Simulation summary

- 4H-SiC in No. 186, interstitial molybdenum atom (Mo_{i}), 4H polytype, charge +3, spin 3/2, about C3v symmetry, nucleus: Si with 4 C at 1.84 to 1.99 Å and 1 Mo at 2.55 Å, 2.55 Å from the atom with the most spin, mean of 3 alike: PBEsol on HSE06 geometries (remark: the ground state is unsure) site spin magnetisation (Voronoi-cell integration) 0.040 electrons
- monoclinic HfO2, yttrium–zirconium defect pair (YHf–ZrHf), charge +1, spin 1, about C1 symmetry, nucleus: Hf with 7 O at 2.06 to 2.18 Å, 2.17 Å from the atom with the most spin: DD-PBE0 on HSE06 geometries site spin magnetisation (Voronoi-cell integration) -0.014 electrons